Simulation summary

hexagonal GeSb4Te7 in P-3m1, -1.2% biaxial strain in the (0001) plane / HSE06@PBE (remark: doubtful: the step to a band edge, which was taken from another method's bands, may not hold here) / calculated VBM–CBM gap 0.37 eV; vs observed: GeSb4Te7 (amorphous): optical gap = 0.5 eV (film, optical transmission)
SnS2, nanosheet / PET-OMat-S+D3(BJ) (machine-learned potential) / frequency of the lowest Γ-point optical mode (negative values denote imaginary frequencies) 190.9 cm-1
LiMg2Zn in Fm-3m, on the lattice of LiMg2Hg / vdW-DF-C09 / bulk modulus B_0 37 GPa
PbSiGe2 in No. 156, at 3 GPa / GGA-PBE / DOS at the Fermi level 0.213 states/eV per atom / mean Fermi velocity ⟨v_F⟩ 4.419 10⁵ m/s
Ta2HfSi6 in No. 21, +1.6% biaxial strain in the (010) plane / WC / N(E) within ~0.2 eV of E_F 0.226 states/eV per atom
HgPNI2 in No. 38, at 1 GPa / rev-vdW-DF2 (remark: doubtful) / hole conductivity effective mass (directional harmonic mean) 0.914 m_e
NiIn2F4 in No. 139 / HSE (remark: not the ground state) / calculated VBM–CBM gap 3.26 eV
Al2NiRh in No. 123, +1.2% uniaxial strain along [001] / GGA-PBE / volume 12.9 Å^3/atom
Ti2HfN3 in No. 12, C2/m order / PET-OMat-S (machine-learned potential) / bulk modulus B_0 253 GPa
MnPbI4 in No. 166, -0.5% biaxial strain in the (0001) plane / PBE+D3(BJ) / unit-cell edge length a 4.240 Å / lattice constant c 41.98 Å / ρ 5.868 g/cm^3 / average nearest-neighbor distance ⟨d_NN⟩ 3.061 Å / minimum first-shell coordination distance d_min of Pb 3.202 Å / distance from lead to the furthest atom in its first coordination sphere 3.202 Å
SnSi5Ge6 in No. 5 / HSE06@PBE / calculated VBM–CBM gap 1.01 eV
TaTi5C6 in No. 12 / LDA (remark: doubtful: it includes the strain energy of another functional's geometry) / formation energy per atom -0.93 eV per atom